Simulation summary

At the PBE level, silver yttrium bismuth sulfide (Ag2YBiS4) in R-3m shows a mass density of 6.04 g cm⁻³, a formation energy ΔE_cp relative to the most competing phases of 35 meV atom⁻¹ and a cohesive energy per atom of 3.77 eV per atom.